Computed values

Q: What does GGA-PBEsol give for TiRh4Pt in F-43m, No. 216?
A: The Hill-averaged Poisson ratio is 0.328, the longitudinal sound speed in the polycrystalline material is 5.504 km s⁻¹, the polycrystalline shear wave velocity is 2.787 km s⁻¹ and the θ_D^el is 379.2 K.